At the harmonic transition-state theory on rev-vdW-DF2 level, the reaction Ir(Me-amd)(CO)* → Ir(Me-amd)* + CO* on Si-terminated IrSi(011) (axes b < a < c) (Me-amd: N,N'-dimethylacetamidinate) (remark: this method missed its lab check on barriers) shows a log10 of the forward rate constant in s⁻¹ (200 °C) of -0.4, a log10 of the forward rate constant in s⁻¹ (300 °C) of 1.9, a log10 of the forward rate constant in s⁻¹ (400 °C) of 3.5 and a log10 of the backward rate constant in s⁻¹ (300 °C, per site at unit coverages) of 7.6.
According to HSE06 on r2SCAN geometries, an In atom (bonded to 6 O; to 5 O without the defect; 2.82 Å from the defect) at interstitial H (charge -1; as a hydroxyl; nearest metals In at 2.6 Å, In at 2.8 Å, In at 2.8 Å, In at 2.9 Å and Ga at 3.0 Å) in amorphous In-Ga-O with In:Ga = 3:1 (remark: such values missed their lab check, which had only other elements; a learned potential made the glass; the structure isn't a minimum in HSE06; it may ionize in a larger cell; metals trap two of the electrons, and in HSE06 such forms are almost never as stable as charge +1; includes a lasting rearrangement of the glass) has a quadrupole coupling C_Q of ¹¹⁵In of -54 MHz.
According to harmonic transition-state theory on optB88-vdW//rev-vdW-DF2, the dissociation of adsorbed Si3H8 into adsorbed SiH3SiHSiH3 and H on Ni/Si-terminated NiSi(010) (b < a < c setting) (remark: the same calculation in rev-vdW-DF2 missed its lab check on barriers; the surface itself rearranges; a bond is so stretched that an adsorbate may be little more than its pieces; further bonds break past the saddle) has a log10 of the backward rate constant in s⁻¹ (300 °C, per site at unit coverages) of 5.5.
According to GGA-PBEsol, diffusion of the Al_Ga-V_Ga complex in beta-gallium(III) oxide (path: the lowest for long-range travel along one line, charge -3) (remark: depends on the cell's size; not checked against measurements) has a migration barrier of 2.36 eV.
According to LAK on r2SCAN geometries, 4H-SiC (P63mc) with N on 1.56% of the Si sites (7.6×10²⁰ cm⁻³) (periodic array of neutral dopants, site beside 4 C (quasi-cubic), at the undoped r2SCAN lattice, site symmetry m, no spin-orbit coupling) (remark: not checked against measurements; another form is close in energy, and other methods may prefer it) has a shift of the conduction band edge on doping (aligned at the host's cores) of 0.007 eV, a spectral weight kept by the conduction band edge of 84 %, a share of the conduction band edge on N of 1.7 % and a spin splitting of the conduction band edge (minority minus majority) of 0.019 eV.
According to r2SCAN+rVV10, an antipolar Pbca ZrO2 (211) slab in vacuum (5 cation layers) (indices based on a 10.1 × 5.3 × 5.1 Å unit cell, bare surfaces) (remark: the same calculation in HSE06 missed its lab check; the k-mesh can miss a band edge) has an ionisation energy (from the bulk band edge, mean of both faces) of 7.42 eV.
At the transition-state theory on r2SCAN+rVV10 level, the reaction Si-Si + H2O → Si-OH + H-Si of one molecule with one Si-Si bond in amorphous SiOₓ with x = 1.5 (modelled as Si44O66) (at one 2.41 Å bond picked for a low transition state, with the attacked Si bonded to 2 O and 2 Si, and the leaving Si to 4 Si at angles of 97°, 118° and 121° to the bond) (remark: not checked against measurements; the glass is a bond-switching model; no tunnelling or back reaction) shows a log10 of the prefactor in s⁻¹ (including the zero-point term, 25 °C) of 14.6, a log10 of the rate constant in s⁻¹ (once the molecule is beside the bond, 400 °C) of 4.1, a log10 of the rate per bond in s⁻¹ (in equilibrium with the gas at 1 bar, 400 °C) of -3.5, a log10 of the prefactor in s⁻¹ (including the zero-point term, 400 °C) of 13.2, a log10 of the rate constant in s⁻¹ (once the molecule is beside the bond, 900 °C) of 7.5 and a log10 of the rate per bond in s⁻¹ (in equilibrium with the gas at 1 bar, 900 °C) of 0.1.
At the transition-state theory on rev-vdW-DF2//r2SCAN+rVV10 (no better than guessing on published processes) level, the initial uptake of tricarbonyl(trimethylenemethane)ruthenium after the inhibitor aniline (100 Pa; a full layer wherever it stays) on clean W(110) vs. amorphous SiO2 with 4.1 OH/nm² (precursor pressure at the surface 10 Pa) (remark: this method missed its lab check on sticking probabilities; first steps on ideal surfaces, not a film's selectivity; one patch of a glass that a learned potential made; the reference surface relaxed to a lower form; the slab has a lower form; this approach missed its lab check on selectivity; uptake on W(110) may be too high) shows a log10 of the uptake rate on W(110) over that on SiO2 (150 °C) of 8.7.
According to rev-vdW-DF2, the reaction Mo(N(CH3)2)* + H* → Mo* + HN(CH3)2* on Mo(111) (remark: this method missed its lab check; a lower minimum lies just before the saddle) has an activation barrier from the separately adsorbed reactants of 1.61 eV.
At the r2SCAN meta-GGA level, Ta in Im-3m (in tension along [100], other stresses relaxed) shows a transverse strain (perpendicular to the load and to [010], at 1% tensile strain) of -0.4 %, a transverse strain (perpendicular to the load and to [010], at 2.5% tensile strain) of -0.9 %, a transverse strain (perpendicular to the load and to [010], at 5% tensile strain) of -1.8 %, a transverse strain (perpendicular to the load and to [010], at 7.5% tensile strain) of -2.6 %, a transverse strain (perpendicular to the load and to [010], at 10% tensile strain) of -3.4 % and a transverse strain (perpendicular to the load and to [010], at 12.5% tensile strain) of -4.2 %.
According to r2SCAN on HSE06 geometries, interstitial iridium in diamond cubic silicon (charge 0, spin 1/2, about Cs symmetry, nucleus: Ir with 6 Si at 2.33 to 2.44 Å, part of the defect, 2.33 Å from the atom with the most spin) (remark: transition-metal guests' couplings missed their lab check; the orbital term is left out, and may be large; the isotropic part lacks core polarization; in a test radical the isotropic part was over 25% off the all-electron value) has an axial ¹⁹³Ir hyperfine coupling b (A∥ = a + 2b) of -3.58 MHz.
At the GGA-PBEsol level, polar orthorhombic (Pca21) Hf0.5Zr0.5O2 with Gd on 6.25% of the cation sites and compensating vacancies on 1.56% of the O sites ((111)-oriented film at +3% biaxial strain, single Hf15Zr15Gd2O63 special quasirandom structure) (remark: not checked against measurements) shows a mean static permittivity (at fixed strain) of 32.4, a static permittivity normal to the film (at fixed strain) of 30.9, a mean optical permittivity of 5.23, a static permittivity along the long axis a (at fixed strain) of 23.1, a static permittivity along b (at fixed strain) of 33.2 and a static permittivity along the polar axis c (at fixed strain) of 40.7.
According to r2SCAN on r2SCAN+rVV10 geometries, a surface O atom (bonded to Si; accepting 2 H bonds from O; 0.6 Å below the adsorbate-free surface's top heavy atom) beside reacted 1,3-dimethylimidazol-2-ylidene (turned into C5H9N2 (with H from the slab, with no bond to the surface)) on amorphous SiO2 surface at a coverage of 4.1 OH per nm² (coverage 0.69 × 10¹⁴ cm⁻²) (remark: one small patch, and a learned potential made the glass; the surface is metastable, as it has a lower form; other products may be lower) has a Bader charge of O (ground state) of -1.53 e and a Bader charge of O (with the core hole, counting its charge) of -0.84 e.
At the DD-PBE0 on HSE06 geometries level, Ga on Si's site in 4H-SiC in P63mc (4H polytype, charge 0, spin 1/2, on the hexagonal site of Si, about C1 symmetry, nucleus: C with 4 Si at 1.89 to 1.90 Å, 6.05 Å from the atom with the most spin) shows an isotropic ¹³C hyperfine coupling a of 4.64 MHz, an axial ¹³C hyperfine coupling b (A∥ = a + 2b) of 6.74 MHz and a net spin on the atom (in its Voronoi cell) of 0.059 electrons.
At the r2SCAN with HSE06 band edges level, Li on Ga's site in CuAu-ordered GaAlAs2 in P-4m2 (an ordered alloy, in the growth that favours it most, with chemical potentials relative to the elements of -1.15 eV for Li and -0.89 eV for Ga) (remark: not checked against measurements) shows a formation energy with Fermi level at valence band top (charge -1) of 2.48 eV, a formation energy with Fermi level at valence band top (charge -2) of 2.88 eV and a formation energy with Fermi level in mid gap of 1.03 eV.
At the transition-state theory with Eckart tunneling on ωB97M-V//ωB97X-D3(BJ) level, the gas-phase ligand-exchange reaction MoO2Br2 + Al(CH3)3 → MoO2(CH3)Br + Al(CH3)2Br (remark: not checked against measurements; overstated, as the saddle lies below the reactants) shows a log10 of the reaction probability per collision (100 °C, high-pressure limit) of -2.0, a log10 of the reaction probability per collision (200 °C, high-pressure limit) of -2.9, a log10 of the reaction probability per collision (300 °C, high-pressure limit) of -3.4 and a log10 of the reaction probability per collision (400 °C, high-pressure limit) of -3.7.
At the detailed balance with unit sticking on r2SCAN+rVV10//rev-vdW-DF2 level, adsorbed MoOI4 on Si-terminated Mo3Si(110) (remark: the same calculation in rev-vdW-DF2 missed its lab check on binding energies) shows a log10 of the desorption rate constant in s⁻¹ (200 °C) of -29.6, a log10 of the desorption rate constant in s⁻¹ (300 °C) of -21.2 and a log10 of the desorption rate constant in s⁻¹ (400 °C) of -15.4.
At the r2SCAN meta-GGA level, an O atom (bonded to 2 In, 1 Ga and 1 Zn; 2.84 Å from the defect) at an O vacancy holding two H (charge 0; as two H on metals; the missing O was bonded to 2 Ga and 1 Zn; nearest metals Ga at 1.9 Å, Zn at 2.1 Å, Ga at 2.2 Å, In at 3.4 Å and Ga at 3.7 Å) in amorphous InGaZnO4 of low density (5.24 g/cm³) (remark: not checked against measurements; a learned potential made the glass; with the core hole its sign may differ) shows an initial-state O 1s binding-energy shift (relative to its element's mean in the defect-free film) of 0.05 eV and an initial-state O 1s binding-energy shift (relative to the same atom without the defect) of 0.04 eV.
According to r2SCAN meta-GGA, interstitial tantalum in monoclinic hafnia in No. 14 (charge -1, atom: Ta with 6 O at 2.09 to 2.34 Å and 4 Hf at 2.61 to 2.85 Å, part of the defect) has a Bader charge of Ta (ground state) of 1.13 e.
At the RPBE level, an interstitial N atom at the Ti(0001)/CoSi2(111) coincidence interface with Si termination on the CoSi2 side (interfacial solute density of one atom per 0.86 nm², 7:12 surface cells in coincidence at 10.9°, titanium layer strained by -2.2% and -2.2%) (remark: the same calculation in r2SCAN missed its lab check; an idealized interface, with no sites tried inside the Ti; the partner has distorted; the fracture surfaces are metastable; the interface was relaxed in a higher electronic state; the conductor would break within itself first) shows a Rice-Wang change in the work of separation per solute atom (negative if embrittling) (solute on the Ti fracture surface) of 0.25 eV.
According to r2SCAN+rVV10, B-substituted wurtzite AlN (8.33% cation-site substitution) ((0001) thin film, in-plane biaxial strain -3%, one Al44B4N48 quasirandom supercell, homogeneous ferroelectric switching along the path through the planar h-BN-like configuration) has a volume per cation site (at the transition state) of 19.08 Å³, a c/a ratio (at the transition state) of 1.683 and a calculated band gap (at the transition state) of 4.37 eV.
According to HSE06 on r2SCAN geometries, the coherent twin boundary on (111) in InP in F-43m (a rotation twin, under 3% compressive strain along the plane's normal, counting the work against that constant stress) has a step in an electron's potential energy across the fault (going towards the cation face) of 0.023 eV.
At the scalar-relativistic PBE0 level, the Mo–Lu pair (neutral atoms, isolated) (energy: CM frame, scattering: classical, potential: repulsive part, state: lowest found) (remark: not checked against measurements) shows a momentum-transfer cross section (at 100 eV) of 4.70 Å², a momentum-transfer cross section (at 300 eV) of 3.13 Å², a momentum-transfer cross section (at 1000 eV) of 1.85 Å² and a momentum-transfer cross section (at 3000 eV) of 1.04 Å².
According to RPBE//rev-vdW-DF2, the reaction 1/2 Mo3Si(s) + MoOCl4(g) → 2 MoCl2(s) + 1/2 SiO2(s) + 1/2 Mo(s) (remark: this method missed its lab check, putting depositions too far uphill) has an electronic reaction energy of -2.03 eV, a reaction free energy with each gas at 1 bar (200 °C) of -0.84 eV, a reaction free energy with each gas at 1 bar (300 °C) of -0.61 eV and a reaction free energy with each gas at 1 bar (400 °C) of -0.38 eV.